Calculated properties

With r²SCAN+rVV10, we obtain for Zn2SiO4 phase III a theoretical band gap of 3.34 eV. Measurements on Zn2SiO4 (willemite, R-3) find a band gap of 5.4 eV. Calculations on YBO3 (Cmcm, orthorhombic) with r²SCAN yield a theoretical band gap of 5.88 eV. With HSE06, we obtain for Ba2MnSe3 (Pnma, orthorhombic) a theoretical band gap of 2.53 eV. Calculations on Mn(SeO3)2 (P21/c, monoclinic) with HSE06 yield a theoretical band gap of 3.41 eV.